Simulation summary

CoPt₂Rh₆ (space group C2/m), (100) face, 16.2 Å thick layer by r²SCAN → surface energy 2.61 J/m²
YNiGe3 (space group Cmmm), (100) surface, 4.0 Å film by r²SCAN → surface energy 1.22 J/m²
BiCHf₂ (space group P6₃/mmc), (11-20) face, 5.1 Å thick layer by GGA-PBEsol → surface energy 1.89 J/m²
TeTi₅ (space group Cmmm), (100) face, 4.0 Å thick layer by LDA (remark: doubtful: it includes the strain energy of another functional's geometry) → surface energy 1.70 J/m²